| Compound | Space group | Case | Method | Remark | Result | lab value |
|---|---|---|---|---|---|---|
| Li<sub>2</sub>CuP<sub>2</sub>O<sub>7</sub> | C2/c | - | r2SCAN | - | vibrational free energy (50 K) 93 meV/atom; vibrational free energy (100 K) 92 meV/atom; vibrational free energy (200 K) 84 meV/atom; vibrational free energy (298 K) 71 meV/atom; vibrational free energy (600 K) 0.0 meV/atom; vibrational free energy (1000 K) -146 meV/atom | - |
| TlErTe2 | R-3m | - | r2SCAN+rVV10 and r2SCAN | - | strongest infrared line 106 cm-1; strongest infrared line's intensity 494 km/mol; total infrared intensity 744 km/mol; highest polar longitudinal frequency 161 cm-1 | - |
| LiZn(CO<sub>3</sub>)(OH) | Pmn2<sub>1</sub> | - | r2SCAN | - | powder d 1.03 pm/V; largest d with pump and harmonic polarised alike 2.13 pm/V; Miller ratio 0.305 pm/V | - |
| AgTeO<sub>3</sub> | P2<sub>1</sub>/m | holes | HSE06 with spin–orbit coupling | - | highest power factor over relaxation time (300 K) 8.6 ×10¹⁰ W/(m K² s); highest power factor over relaxation time (600 K) 15 ×10¹⁰ W/(m K² s); highest power factor over relaxation time (900 K) 17 ×10¹⁰ W/(m K² s) | - |
| CeVO<sub>3</sub> | P2<sub>1</sub>/c | - | r2SCAN+U | - | rms displacement at 298 K (Ce, a) 0.068 Å; rms displacement at 298 K (Ce, b) 0.072 Å; rms displacement at 298 K (Ce, c) 0.070 Å; rms displacement at 298 K (V, a) 0.057 Å; rms displacement at 298 K (V, b) 0.057 Å; rms displacement at 298 K (V, c) 0.057 Å | - |
| KNiAsO<sub>4</sub> | R-3 | T = 300 K | r2SCAN+U | - | lattice thermal conductivity 4.9 W/(m K); isotopically pure lattice thermal conductivity 4.9 W/(m K); lattice thermal conductivity in 100 nm grains 3.0 W/(m K); lattice thermal diffusivity 2.3 mm²/s; isochoric heat capacity 2.15 MJ/(m³ K); heat capacity weighted anharmonic linewidth percent of frequency 1.9 | - |
| In<sub>2</sub>O<sub>3</sub> | Pnma | holes | r2SCAN with spin–orbit coupling | The undoped crystal's own electrons and holes change the coefficient by 10 μV/K or more up to 10¹⁸ per cm³ at 600 K and up to 10¹⁹ at 900 K, and the second set's often at heavier doping and lower temperature too. Those values, of which some even have their sign reversed, hang on the gap, and on giving electrons and holes the same relaxation time. r2SCAN usually makes a gap too narrow. HSE06 gives these bands a gap of 1.68 eV | Seebeck coefficient at 600 K (doping 1e+18 per cm³) 806 μV/K; Seebeck coefficient at 600 K (doping 1e+19 per cm³) 619 μV/K; Seebeck coefficient at 600 K (doping 1e+20 per cm³) 421 μV/K; Seebeck coefficient at 600 K (doping 1e+21 per cm³) 230 μV/K | - |
| BaSbO(BO<sub>3</sub>) | Pnma | electrons | HSE06 with spin–orbit coupling | - | highest power factor over relaxation time (with a coefficient of at least 100 microvolt per K, 300 K) 11 ×10¹⁰ W/(m K² s) | - |
| hexagonal Ge2Sb2Te5 | P-3m1 | - | r2SCAN+rVV10 | - | mean linear thermal expansion at 300 K 17.2 ppm/K; fully quasi harmonic thermal expansion at 300 K 21.0 ppm/K; electrons part of thermal expansion -0.1 ppm/K; mean Gruneisen parameter at 300 K 1.12; thermal pressure at 300 K 1.5 MPa/K; zero point swelling 0.29 % of volume | Ge2Sb2Te5 (phase not stated): linear thermal expansion coefficient = 23.5 10⁻⁶/K (300 to 900 K) |
| Zr<sub>4</sub>CO | Pnc2 | - | r2SCAN | - | plasma energy (a) 2.5 eV; plasma energy (b) 1.9 eV; plasma energy (c) 2.1 eV | - |
| MgTa<sub>2</sub>N<sub>4</sub> | Cmcm | - | r2SCAN | - | volume 11.1 Å³/atom | - |
| Ba<sub>3</sub>Y<sub>2</sub>MoO<sub>9</sub> | C2/c | - | r2SCAN | - | highest polar longitudinal frequency 737 cm-1 | - |